Relaxed structures from a DFT study of interstitial H near the interface of HfO2 on GaN(0001)

They can include metastable forms and reference structures, such as a clean host or a free molecule. Learned potentials proposed many of the starting structures, and made any amorphous part.

A periodic cell (Ga75H5Hf36N75O73, net moment 1 μB), relaxed in r2SCAN:
264
Lattice="11.4785 0 0 -0.4415 11.47 0 0.3635 -0.1144 23.3649" pbc="T T T"
N 6.718 0.447 0.062
N 0.586 1.658 0.142
N 8.926 2.638 0.076
N 5.757 3.434 0.075
N 2.559 4.023 0.149
N 4.88 6.421 0.13
N 10.26 7.893 0.076
N 0.996 10.291 0.094
N 10.962 4.755 0.158
N 1.846 7.067 0.163
N 7.008 8.658 0.19
N 4.165 9.378 0.193
N 3.656 1.025 0.316
N 8.004 5.663 0.258
N 9.332 10.967 0.293
Ga 4.355 4.614 0.736
Ga 0.556 8.464 0.69
Ga 8.829 9.106 0.688
Ga 2.801 10.636 0.736
Ga 8.48 0.88 0.774
Ga 5.386 1.669 0.836
Ga 10.711 2.952 0.805
Ga 7.529 3.822 0.781
Ga 1.245 5.308 0.812
Ga 9.826 6.139 0.82
Ga 5.843 10.103 0.821
Ga 2.25 2.247 0.907
Ga 6.633 6.887 0.944
Ga 3.553 7.65 0.901
Ga -0.332 11.443 0.945
N 8.462 0.795 2.737
N 4.434 4.608 2.728
N 0.506 8.428 2.696
N 8.88 9.169 2.695
N 2.729 10.708 2.731
N 0.061 -0.011 2.846
N 5.37 1.575 2.775
N 2.264 2.29 2.834
N 10.668 3.034 2.782
N 7.563 3.847 2.753
N 1.345 5.354 2.773
N 9.766 6.132 2.774
N 6.661 6.886 2.845
N 3.575 7.657 2.825
N 5.825 10.007 2.776
Ga 6.703 0.306 3.407
Ga 3.606 1.013 3.402
Ga 8.893 2.567 3.403
Ga 5.784 3.366 3.393
Ga 2.685 4.095 3.407
Ga 11.072 4.833 3.41
Ga 8.014 5.618 3.432
Ga 4.885 6.364 3.428
Ga 1.788 7.141 3.397
Ga 10.214 7.927 3.365
Ga 7.131 8.698 3.396
Ga 4.055 9.459 3.385
Ga 0.976 10.182 3.392
Ga 9.306 10.942 3.386
Ga 0.496 1.783 3.457
N 5.788 3.34 5.349
N 10.198 7.908 5.335
N 4.043 9.443 5.339
N 0.944 10.197 5.345
N 9.316 10.949 5.343
N 6.693 0.271 5.351
N 3.592 1.024 5.356
N 0.489 1.792 5.398
N 8.887 2.556 5.368
N 2.691 4.095 5.365
N 11.082 4.846 5.375
N 8.006 5.617 5.384
N 4.908 6.371 5.37
N 1.805 7.143 5.364
N 7.124 8.673 5.355
Ga 11.523 -0.005 5.978
Ga 8.455 0.761 5.995
Ga 5.365 1.541 5.965
Ga 2.265 2.304 5.993
Ga 10.647 3.071 6.03
Ga 7.558 3.829 5.998
Ga 4.454 4.597 6.004
Ga 1.365 5.357 6.013
Ga 9.774 6.13 6.015
Ga 6.671 6.895 6.007
Ga 3.59 7.662 5.965
Ga 0.471 8.424 5.977
Ga 8.883 9.174 6.012
Ga 5.805 9.951 5.982
Ga 2.711 10.701 5.976
N 11.514 0.006 7.928
N 8.458 0.737 7.947
N 5.374 1.52 7.905
N 2.263 2.308 7.946
N 3.602 7.659 7.915
N 0.449 8.429 7.924
N 5.802 9.937 7.93
N 2.701 10.691 7.922
N 10.655 3.072 8.001
N 7.557 3.816 7.953
N 4.446 4.589 7.954
N 1.367 5.372 7.993
N 9.772 6.116 7.984
N 6.663 6.888 7.97
N 8.882 9.169 7.975
Ga 3.606 1.015 8.511
Ga 1.821 7.196 8.483
Ga 0.918 10.211 8.545
Ga 6.683 0.238 8.57
Ga 0.508 1.765 8.581
Ga 8.873 2.517 8.564
Ga 5.77 3.303 8.551
Ga 2.69 4.09 8.622
Ga 7.994 5.611 8.585
Ga 4.889 6.366 8.599
Ga 10.187 7.895 8.647
Ga 7.114 8.679 8.626
Ga 4.046 9.436 8.57
Ga 9.338 10.943 8.631
Ga 11.092 4.862 8.671
N 3.644 0.983 10.427
N 1.859 7.456 10.405
N 6.687 0.215 10.514
N 8.843 2.46 10.532
N 5.759 3.283 10.48
N 7.963 5.591 10.532
N 4.055 9.449 10.525
N 0.904 10.258 10.478
N 0.526 1.758 10.551
N 2.714 4.026 10.582
N 4.855 6.348 10.57
N 10.179 7.87 10.62
N 7.102 8.683 10.58
N 9.354 10.93 10.602
N 11.038 4.798 10.683
H 1.482 6.573 10.759
Ga 7.517 3.781 11.026
Ga 5.38 1.502 11.136
Ga 2.353 2.193 11.095
Ga 10.604 2.973 11.062
Ga 6.651 6.895 11.133
Ga 0.422 8.544 11.143
Ga 2.695 10.707 11.054
Ga 8.415 0.661 11.168
Ga 3.615 7.705 11.172
Ga 11.547 -0.009 11.264
Ga 4.484 4.542 11.252
Ga 9.681 6.105 11.339
Ga 8.857 9.155 11.343
Ga 5.775 9.964 11.264
Ga 1.344 4.921 11.601
O 5.355 1.268 12.931
O 10.616 2.766 12.931
O 7.555 3.633 12.878
H 8.843 9.237 12.896
O 2.526 10.885 12.855
O 2.473 2.134 12.956
O 6.413 6.895 12.975
O 0.661 8.556 12.991
O 0.32 0.005 13.139
O 8.308 0.599 13.1
O 4.937 4.276 13.058
O 9.125 6.175 13.108
O 3.412 7.796 13.052
O 5.664 9.935 13.125
O 2.37 5.059 13.183
Hf 1.596 6.909 13.84
Hf 8.829 2.443 13.906
Hf 0.736 1.864 13.971
Hf 3.924 0.737 14.104
Hf 6.662 5.133 14.073
Hf 5.142 8.053 14.19
Hf 1.24 10.092 14.341
O 11.468 5.854 14.615
Hf 6.924 11.034 14.644
Hf 3.727 4.413 14.698
O 4.888 6.123 14.734
O 8.784 4.125 15.031
Hf 9.489 6.187 15.036
O 6.841 8.961 14.962
O 1.901 0.74 15.182
O 1.534 3.297 15.192
O 3.11 10.373 15.155
O 10.431 1.849 15.377
O 1.424 8.21 15.447
O 5.601 0.313 15.519
O 7.751 1.688 15.537
O 4.061 2.391 15.476
O 2.47 5.923 15.473
O 5.893 4.084 15.691
O 7.496 6.356 15.669
O -0.132 10.148 15.811
O 8.569 10.669 15.884
O 9.725 7.91 16.232
O 4.297 8.346 16.153
Hf 0.744 4.844 16.27
Hf 10.701 0.155 16.676
Hf 5.995 2.161 16.677
Hf 7.809 8.719 16.669
O 10 5.2 16.787
Hf 4.228 10.346 16.842
Hf 2.524 2.077 16.939
Hf 9.322 3.111 16.892
Hf 2.97 7.106 17.05
O 6.28 10.107 17.119
O 2.516 4.188 17.211
Hf 0.025 8.56 17.177
O 4.571 5.767 17.322
Hf 6.598 5.457 17.435
O 7.462 3.458 17.531
O 0.734 6.503 17.471
O 0.851 1.196 17.602
O 11.362 3.577 17.579
O 3.532 0.402 17.716
O 2.045 8.857 17.888
O 9.773 1.436 18.024
O 6.802 7.479 17.977
O 4.35 2.693 18.162
O 10.658 10.195 18.179
O 6.131 0.853 18.309
O 8.426 5.82 18.707
O 8.243 9.488 18.652
Hf 3.729 4.594 18.836
Hf 10.403 5.627 18.772
O 4.46 9.799 18.845
O 3.007 6.614 19.109
O 10.562 7.644 19.084
Hf 6.435 10.499 19.139
Hf 11.514 2.311 19.204
O 5.795 4.776 19.252
O 1.951 3.134 19.427
Hf 4.362 1.007 19.627
O 10.039 3.766 19.598
Hf 2.875 8.9 19.731
Hf 7.925 7.526 19.761
Hf 9.691 10.445 19.93
O 11.447 0.558 20.282
O 8.404 0.131 20.394
O 2.452 10.715 20.386
O 6.491 8.899 20.458
O 5.778 -0.016 20.729
O 5.544 2.422 20.72
O 1.417 7.935 20.885
O 3.835 4.66 20.986
O 9.934 5.952 21.001
O 9.093 8.709 20.977
O 1.21 5.227 21.05
O 4.043 7.912 21.095
O 2.877 1.541 21.181
O 7.907 3.395 21.241
Hf 6.097 4.346 21.169
O 6.861 6.41 21.175
O 11.212 9.842 21.204
O 11.531 2.84 21.306
Hf 10.898 7.79 21.273
Hf 7.136 1.295 21.463
Hf 1.991 3.372 21.522
Hf 2.672 6.425 21.474
Hf 1.468 -0.061 21.575
Hf 9.922 3.979 21.645
Hf 5.785 8.021 22.07
H 8.242 5.788 22.634
H 9.782 10.872 22.645
H 3.972 1.03 22.666

A periodic cell (Ga75H5Hf36N75O73, charge -1), relaxed in r2SCAN:
264
Lattice="11.4785 0 0 -0.4415 11.47 0 0.3635 -0.1144 23.3649" pbc="T T T"
N 6.717 0.417 0.069
N 8.944 2.601 0.061
N 5.777 3.373 0.062
N 2.564 3.974 0.098
N 10.976 4.726 0.127
N 4.896 6.375 0.1
N 1.834 7.027 0.12
N 10.248 7.874 0.089
N 0.997 10.251 0.097
N 0.569 1.585 0.161
N 7 8.633 0.201
N 4.166 9.345 0.2
N 8.008 5.637 0.257
N 9.328 10.922 0.314
N 3.671 0.973 0.356
Ga 4.37 4.565 0.712
Ga 0.554 8.43 0.697
Ga 8.815 9.076 0.726
Ga 8.482 0.842 0.771
Ga 10.73 2.911 0.799
Ga 7.544 3.789 0.77
Ga 1.259 5.264 0.786
Ga 9.834 6.108 0.817
Ga 5.84 10.075 0.838
Ga 2.798 10.59 0.76
Ga 5.394 1.624 0.864
Ga 2.245 2.197 0.881
Ga 6.63 6.857 0.941
Ga 3.556 7.601 0.874
Ga -0.339 11.383 0.975
N 8.468 0.756 2.735
N 7.57 3.819 2.738
N 4.444 4.574 2.704
N 1.356 5.322 2.743
N 0.509 8.398 2.695
N 8.883 9.134 2.723
N 2.727 10.662 2.748
N 5.383 1.541 2.792
N 2.269 2.255 2.811
N 10.673 3.002 2.765
N 9.775 6.104 2.766
N 6.665 6.854 2.845
N 3.583 7.619 2.8
N 5.826 9.973 2.791
N -0.376 11.414 2.867
Ga 6.713 0.272 3.425
Ga 3.611 0.975 3.396
Ga 0.502 1.748 3.449
Ga 8.893 2.533 3.391
Ga 5.793 3.337 3.395
Ga 2.695 4.059 3.389
Ga 11.082 4.802 3.399
Ga 8.023 5.588 3.433
Ga 4.887 6.331 3.43
Ga 1.798 7.113 3.385
Ga 10.225 7.891 3.389
Ga 7.132 8.664 3.416
Ga 4.056 9.416 3.402
Ga 0.978 10.142 3.428
Ga 9.311 10.913 3.415
N 3.608 0.983 5.337
N 8.875 2.521 5.34
N 5.795 3.314 5.346
N 2.703 4.067 5.336
N 11.091 4.817 5.349
N 1.816 7.136 5.335
N 6.702 0.236 5.364
N 0.496 1.765 5.377
N 8.02 5.592 5.382
N 4.91 6.351 5.375
N 10.218 7.879 5.358
N 7.135 8.646 5.37
N 4.049 9.406 5.356
N 0.949 10.17 5.38
N 9.331 10.927 5.369
Ga 11.539 -0.012 6.025
Ga 8.462 0.737 6.014
Ga 5.371 1.512 5.969
Ga 2.278 2.267 5.965
Ga 10.638 3.038 6
Ga 7.567 3.804 5.998
Ga 4.456 4.569 6.01
Ga 1.379 5.35 5.978
Ga 9.795 6.092 6.04
Ga 6.682 6.865 6.016
Ga 3.582 7.63 6
Ga 0.494 8.39 6.024
Ga 8.899 9.148 6.033
Ga 5.81 9.919 6.003
Ga 2.722 10.676 5.998
N 5.391 1.491 7.909
N 2.316 2.24 7.882
N 10.578 3.02 7.921
N 7.557 3.802 7.948
N 4.449 4.566 7.949
N 1.405 5.417 7.901
N 2.72 10.67 7.946
N 11.544 0.032 7.976
N 8.456 0.707 7.967
N 9.813 6.069 8.003
N 6.682 6.868 7.976
N 3.593 7.638 7.961
N 0.481 8.41 7.983
N 8.903 9.153 7.99
N 5.806 9.909 7.951
Ga 3.623 0.998 8.528
Ga 5.779 3.284 8.536
Ga 6.69 0.213 8.587
Ga 0.54 1.872 8.639
Ga 8.865 2.499 8.568
Ga 2.629 4.038 8.583
Ga 8.026 5.588 8.591
Ga 4.899 6.342 8.594
Ga 1.822 7.146 8.594
Ga 7.132 8.66 8.636
Ga 4.048 9.411 8.597
Ga 0.929 10.213 8.574
Ga 9.37 10.938 8.645
Ga 11.191 4.752 8.678
Ga 10.202 7.858 8.659
H 0.899 3.587 9.324
N 6.699 0.207 10.536
N 3.641 1.01 10.46
N 5.826 3.256 10.465
N 2.815 4.051 10.538
N 7.971 5.595 10.546
N 0.932 10.185 10.515
N 8.907 2.487 10.554
N 4.883 6.365 10.566
N 1.796 7.108 10.593
N 10.172 7.888 10.627
N 7.111 8.686 10.592
N 4.027 9.42 10.557
N 9.37 10.931 10.617
N 0.555 1.714 10.658
N 11.064 4.903 10.761
Ga 7.561 3.784 11.047
Ga 2.366 2.276 11.131
Ga 10.693 3.043 11.094
Ga 4.555 4.537 11.141
Ga 1.462 5.26 11.148
Ga 6.663 6.903 11.14
Ga 0.464 8.435 11.124
Ga 2.7 10.722 11.082
Ga 8.444 0.679 11.167
Ga 5.393 1.498 11.156
Ga 3.56 7.655 11.187
Ga 11.57 -0.048 11.29
Ga 9.677 6.136 11.346
Ga 5.767 9.947 11.271
Ga 8.868 9.167 11.355
O 7.52 3.677 12.922
H 8.83 9.261 12.908
O 2.495 11.027 12.87
O 5.367 1.287 12.963
O 2.528 2.375 13.041
O 10.59 2.801 12.957
O 4.847 4.235 12.973
O 2.092 5.264 12.969
O 6.393 6.914 12.988
O 0.621 8.621 13.009
O 8.301 0.617 13.103
O 9.162 6.261 13.117
O 3.381 7.875 13.082
O 5.633 9.939 13.135
O 0.318 0.05 13.179
Hf 8.811 2.474 13.91
Hf 1.537 7.038 13.889
Hf 0.707 1.925 13.974
Hf 6.479 5.123 14.086
Hf 3.917 0.833 14.159
Hf 5.127 8.046 14.181
Hf 1.229 10.191 14.344
Hf 3.378 4.356 14.35
O 4.718 6.047 14.631
Hf 6.882 11.084 14.628
O 11.432 5.976 14.675
Hf 9.429 6.192 15.036
O 6.808 9.008 14.975
O 8.925 4.114 15.07
O 1.879 0.813 15.175
O 1.493 3.406 15.202
O 3.088 10.451 15.17
O 10.46 1.844 15.379
O 2.419 5.914 15.438
O 5.57 0.396 15.543
O 7.755 1.711 15.537
O 3.993 2.536 15.466
O 1.461 8.267 15.489
O 7.435 6.355 15.607
O 6.044 4.11 15.776
O -0.144 10.155 15.817
O 8.549 10.716 15.868
O 4.294 8.388 16.127
O 9.693 7.942 16.248
Hf 0.697 4.939 16.323
Hf 10.71 0.179 16.667
Hf 6.005 2.234 16.691
Hf 7.821 8.83 16.653
Hf 9.36 3.133 16.913
O 9.99 5.246 16.867
Hf 4.2 10.404 16.852
Hf 2.51 2.21 17.032
Hf 2.981 7.139 16.999
O 6.244 10.176 17.13
Hf -0.004 8.592 17.197
O 4.649 5.857 17.308
O 2.423 4.344 17.37
Hf 6.677 5.466 17.425
O 0.707 6.584 17.524
O 0.846 1.183 17.562
O 7.532 3.455 17.601
O 11.398 3.576 17.59
O 3.548 0.518 17.706
O 6.875 7.516 17.926
O 2.045 8.905 17.872
O 9.797 1.424 18.048
O 4.427 2.836 18.103
O 10.641 10.21 18.204
O 6.111 0.923 18.342
O 8.203 9.58 18.663
Hf 3.823 4.736 18.797
O 8.427 5.819 18.804
O 4.431 9.834 18.843
Hf 10.407 5.639 18.856
O 3.071 6.73 19.067
O 10.429 7.67 19.122
Hf 11.528 2.259 19.188
Hf 6.384 10.576 19.157
O 2.135 2.707 19.322
O 5.864 4.864 19.256
Hf 4.319 1.165 19.614
O 10.068 3.731 19.617
Hf 7.92 7.599 19.712
Hf 2.858 8.939 19.714
Hf 9.646 10.49 19.95
O 11.397 0.577 20.327
O 8.356 0.181 20.426
O 6.444 8.936 20.444
O 2.349 10.732 20.352
O 5.705 0.069 20.735
O 5.54 2.519 20.687
O 1.358 5.124 20.702
O 1.347 7.903 20.836
O 3.895 4.708 20.954
O 9.038 8.761 21.006
O 10.06 5.91 21.063
O 4.002 7.924 21.12
Hf 6.148 4.423 21.166
O 6.9 6.469 21.171
O 11.171 9.873 21.237
O 2.957 1.496 21.335
O 11.666 2.869 21.28
O 7.926 3.431 21.256
Hf 10.839 7.845 21.3
Hf 2.132 3.35 21.428
Hf 2.63 6.444 21.408
Hf 7.084 1.347 21.492
Hf 1.444 -0.047 21.619
Hf 9.98 3.934 21.657
Hf 5.784 8.03 22.057
H 8.267 5.765 22.632
H 3.991 0.959 22.703
H 9.793 10.801 22.667

A periodic cell (Ga75H5Hf36N75O73, charge -1), relaxed in r2SCAN:
264
Lattice="11.4785 0 0 -0.4415 11.47 0 0.3635 -0.1144 23.3649" pbc="T T T"
N 6.718 0.413 0.074
N 8.944 2.592 0.061
N 5.779 3.361 0.066
N 2.563 3.967 0.095
N 10.972 4.72 0.135
N 4.895 6.367 0.09
N 1.83 7.021 0.114
N 10.246 7.87 0.09
N 0.993 10.246 0.102
N 0.565 1.573 0.167
N 7 8.629 0.193
N 4.165 9.341 0.199
N 8.009 5.629 0.254
N 9.327 10.918 0.325
N 3.667 0.968 0.354
Ga 4.37 4.556 0.707
Ga 0.553 8.424 0.698
Ga 8.812 9.071 0.727
Ga 8.481 0.838 0.78
Ga 10.729 2.901 0.803
Ga 7.546 3.78 0.772
Ga 1.258 5.257 0.783
Ga 9.831 6.105 0.82
Ga 5.841 10.071 0.834
Ga 2.795 10.587 0.76
Ga 5.39 1.613 0.868
Ga 2.241 2.191 0.881
Ga 6.629 6.853 0.93
Ga 3.554 7.596 0.866
Ga -0.339 11.375 0.988
N 8.467 0.755 2.745
N 7.577 3.809 2.74
N 4.442 4.564 2.698
N 1.35 5.31 2.741
N 0.509 8.387 2.694
N 8.88 9.127 2.725
N 2.722 10.663 2.747
N 5.376 1.529 2.794
N 2.263 2.248 2.813
N 10.675 2.989 2.77
N 9.769 6.099 2.769
N 6.662 6.849 2.831
N 3.575 7.615 2.792
N 5.83 9.968 2.784
N -0.376 11.406 2.882
Ga 6.711 0.264 3.427
Ga 3.603 0.974 3.408
Ga 8.9 2.527 3.407
Ga 5.797 3.325 3.383
Ga 2.692 4.051 3.389
Ga 11.073 4.792 3.395
Ga 8.012 5.583 3.43
Ga 4.884 6.327 3.414
Ga 1.793 7.098 3.386
Ga 10.225 7.887 3.39
Ga 7.127 8.654 3.416
Ga 4.056 9.418 3.387
Ga 0.98 10.127 3.433
Ga 9.307 10.904 3.417
Ga 0.504 1.741 3.465
N 5.81 3.296 5.326
N 2.7 4.06 5.337
N 11.064 4.804 5.344
N 4.902 6.348 5.349
N 1.81 7.103 5.337
N 4.049 9.421 5.331
N 6.704 0.233 5.366
N 3.596 0.992 5.356
N 0.5 1.753 5.404
N 8.896 2.517 5.367
N 7.997 5.589 5.378
N 10.221 7.877 5.359
N 7.128 8.635 5.371
N 0.953 10.143 5.385
N 9.325 10.915 5.37
Ga 8.462 0.729 6.017
Ga 5.37 1.506 5.97
Ga 2.276 2.28 6.005
Ga 10.655 3.033 6.033
Ga 7.57 3.797 5.997
Ga 4.474 4.561 5.972
Ga 1.354 5.32 5.978
Ga 9.768 6.096 6.013
Ga 6.653 6.859 6.032
Ga 3.58 7.641 5.97
Ga 0.506 8.358 6.049
Ga 8.891 9.136 6.032
Ga 5.807 9.914 6.001
Ga 2.721 10.675 6.001
Ga 11.098 11.425 6.008
N 5.386 1.478 7.91
N 2.283 2.304 7.947
N 7.59 3.786 7.949
N 4.524 4.523 7.884
N 1.286 5.297 7.9
N 3.594 7.715 7.886
N 5.816 9.916 7.95
N 2.709 10.699 7.947
N 11.542 -0.03 7.96
N 8.469 0.712 7.97
N 10.657 3.022 8.005
N 9.742 6.097 7.976
N 6.624 6.859 7.989
N 0.517 8.34 8.007
N 8.892 9.14 7.989
Ga 3.608 1.022 8.542
Ga 5.808 3.261 8.525
Ga 6.693 0.21 8.587
Ga 0.545 1.75 8.597
Ga 8.889 2.493 8.587
Ga 2.734 4.148 8.582
Ga 11.062 4.833 8.621
Ga 7.966 5.597 8.587
Ga 4.778 6.332 8.636
Ga 7.113 8.638 8.637
Ga 4.045 9.431 8.58
Ga 0.946 10.151 8.573
Ga 9.356 10.914 8.642
Ga 1.911 7.018 8.653
Ga 10.212 7.867 8.652
H 3.11 5.875 9.272
N 6.696 0.199 10.537
N 3.644 0.988 10.471
N 5.806 3.252 10.461
N 2.752 3.982 10.541
N 7.983 5.582 10.543
N 4.025 9.403 10.549
N 0.925 10.195 10.515
N 0.556 1.752 10.581
N 8.889 2.479 10.564
N 11.105 4.851 10.647
N 4.924 6.365 10.638
N 10.168 7.88 10.617
N 7.115 8.681 10.597
N 9.372 10.93 10.612
N 1.75 7.14 10.704
Ga 7.54 3.782 11.048
Ga 2.365 2.232 11.146
Ga 10.674 3.027 11.073
Ga 4.516 4.53 11.132
Ga 1.477 5.271 11.148
Ga 2.703 10.7 11.086
Ga 8.437 0.666 11.168
Ga 5.391 1.49 11.163
Ga 6.689 6.897 11.171
Ga 3.558 7.641 11.207
Ga 0.436 8.46 11.159
Ga 11.57 -0.024 11.261
Ga 9.707 6.111 11.295
Ga 5.762 9.934 11.265
Ga 8.867 9.159 11.353
O 10.599 2.811 12.935
O 7.509 3.677 12.923
H 8.845 9.255 12.906
O 2.5 11.02 12.874
O 5.375 1.274 12.973
O 4.817 4.216 12.968
O 2.071 5.252 12.979
O 6.447 6.916 13.029
O 0.587 8.654 13.045
O 0.326 0.089 13.141
O 8.31 0.614 13.098
O 2.518 2.357 13.051
O 9.254 6.23 13.077
O 3.387 7.893 13.108
O 5.639 9.93 13.133
Hf 8.813 2.478 13.897
Hf 1.54 7.058 13.874
Hf 0.698 1.936 13.99
Hf 6.45 5.108 14.089
Hf 3.913 0.835 14.162
Hf 5.146 8.048 14.187
Hf 3.36 4.358 14.355
Hf 1.226 10.205 14.351
O 4.708 6.044 14.618
Hf 6.877 11.097 14.621
O 11.441 5.996 14.688
Hf 9.432 6.195 15.011
O 6.816 9.024 14.986
O 8.95 4.113 15.055
O 1.863 0.813 15.179
O 1.487 3.417 15.213
O 3.083 10.465 15.182
O 10.457 1.851 15.375
O 2.416 5.931 15.434
O 7.746 1.72 15.514
O 3.984 2.535 15.469
O 1.464 8.279 15.49
O 5.569 0.399 15.551
O 7.438 6.328 15.589
O 6.03 4.108 15.785
O 11.32 10.162 15.811
O 8.546 10.742 15.872
O 4.304 8.397 16.125
O 9.692 7.951 16.233
Hf 0.698 4.962 16.327
Hf 10.715 0.191 16.675
Hf 6.006 2.235 16.695
Hf 7.837 8.863 16.659
Hf 9.368 3.148 16.903
O 9.983 5.265 16.858
Hf 4.199 10.41 16.86
Hf 2.516 2.223 17.043
Hf 2.984 7.155 16.993
O 6.242 10.182 17.145
Hf -0.008 8.598 17.186
O 4.659 5.877 17.306
O 2.43 4.359 17.366
Hf 6.688 5.473 17.421
O 0.705 6.6 17.533
O 0.842 1.206 17.561
O 7.54 3.458 17.59
O 11.39 3.608 17.609
O 3.549 0.527 17.714
O 6.903 7.521 17.912
O 2.052 8.92 17.866
O 9.798 1.441 18.046
O 4.428 2.845 18.106
O 10.644 10.215 18.204
O 6.116 0.935 18.349
O 8.207 9.598 18.669
Hf 3.832 4.753 18.791
O 8.423 5.808 18.812
Hf 10.402 5.635 18.857
O 4.428 9.852 18.854
O 3.071 6.741 19.061
O 10.399 7.668 19.122
Hf 11.526 2.27 19.194
Hf 6.385 10.587 19.167
O 2.134 2.718 19.318
O 5.87 4.867 19.252
Hf 4.324 1.171 19.619
O 10.067 3.732 19.633
Hf 7.933 7.603 19.706
Hf 2.853 8.948 19.713
Hf 9.646 10.5 19.956
O 11.399 0.584 20.326
O 8.359 0.192 20.435
O 6.446 8.934 20.436
O 2.344 10.734 20.363
O 5.709 0.079 20.744
O 5.541 2.528 20.691
O 1.352 5.13 20.7
O 1.339 7.909 20.827
O 3.893 4.72 20.948
O 9.036 8.77 21.011
O 10.062 5.913 21.069
O 3.998 7.932 21.118
Hf 6.15 4.433 21.163
O 6.905 6.474 21.166
O 11.168 9.88 21.244
O 2.956 1.502 21.333
O 11.674 2.873 21.288
O 7.926 3.441 21.264
Hf 10.833 7.849 21.302
Hf 2.14 3.359 21.42
Hf 2.624 6.452 21.401
Hf 7.087 1.36 21.503
Hf 1.44 -0.041 21.627
Hf 9.984 3.938 21.668
Hf 5.784 8.03 22.049
H 8.271 5.757 22.628
H 3.989 0.957 22.701
H 9.795 10.8 22.679
